Computed values

PbSiGe₂ (space group P4̄m2), -0.5% [110] uniaxial strain by PW91 (remark: doubtful) → density of states N(E) averaged over approximately EF ± 0.2 eV 0.083 states/eV per atom
TaZrC₂ (space group R3̄m) by rev-vdW-DF2 → density of states N(E) averaged over approximately EF ± 0.2 eV 0.279 states/eV per atom, Fermi-surface average of vF 7.370 10⁵ m/s
TaWSe₂Te₂ (space group P6̄m2), -0.8% [11̄00] uniaxial strain by optB86b-vdW → density of states N(E) averaged over approximately EF ± 0.2 eV 0.562 states/eV per atom, energy difference ΔE with respect to the unstrained lattice 0.636 meV per atom, applied uniaxial stress (σ > 0 for tension) -1.044 GPa
ZrSi2 (space group Cmcm), +1% biaxial strain in the (001) plane, other dimensions held by DFT-LDA → density of states N(E) averaged over approximately EF ± 0.2 eV 0.240 states/eV per atom
ordered PdGe₀.₅Si₀.₅ (space group C222) by LAK → density of states N(E) averaged over approximately EF ± 0.2 eV 0.345 states/eV per atom, Fermi-surface average of vF 5.887 10⁵ m/s
Ni₃Au (space group Pm3̄m) by LAK → density of states N(E) averaged over approximately EF ± 0.2 eV 1.168 states/eV per atom, Fermi-surface average of vF 2.766 10⁵ m/s, spin polarisation near the Fermi level -78.42 %, maximum local spin moment 0.857 Bohr magnetons
Hf₄C₃N (space group Pm3̄m) by r2SCAN meta-GGA → density of states N(E) averaged over approximately EF ± 0.2 eV 0.154 states/eV per atom
ordered Si₁.₅Ge₀.₅C (space group Imm2), ε_biax = -3% in the (001) plane by r2SCAN meta-GGA → density of states N(E) averaged over approximately EF ± 0.2 eV 0.114 states/eV per atom, average in-plane normal stress (+ tensile, − compressive) -9.020 GPa